compound  space group  case  theory  remark  Fermi velocity averaged over the Fermi surface [10⁵ m/s]
rhombohedral Au₃Ba  R3̄m, No. 166  -  SOGGA11  doubtful  7.000
MgCd3  I4/mmm  -  DFT (PBEsol)  doubtful  11.67
tetragonal CdAuNi₂  P4/mmm, No. 123  -  rSCAN  -  3.110
orthorhombic AlCuPtNi  Pmmm, No. 47  -  AM05  doubtful  4.336
tetragonal RhMoHfTa  P4mm, No. 99  on the lattice of TaNbMoRh  optB88-vdW  doubtful  3.200
NiAs-type ScTe  -  +3% uniaxial strain along [11-20]  DFT (LDA)  doubtful  3.021
hexagonal Rh  P6₃/mmc, No. 194  -2% biaxial strain in the (0001) plane  DFT (LDA)  doubtful  4.575
tetragonal AuTiZr₂  P4/mmm, No. 123  on the lattice of Zr2TiCu  SOGGA  doubtful  2.747
tetragonal PdZrMg₂  P4/mmm, No. 123  -  HSE12  doubtful  4.477
tetragonal LiIr₃  P4/mmm, No. 123  on the lattice of Ir3Zn  MN12-SX  -  6.092
tetragonal AgPdLu₂  P4/mmm, No. 123  on the lattice of Y2PdAg  WC+SOC  doubtful  5.357
tetragonal Au₂ZrSr  P4/mmm, No. 123  on the lattice of SrZrPd2  hybrid DFT (HSE06)  doubtful  4.488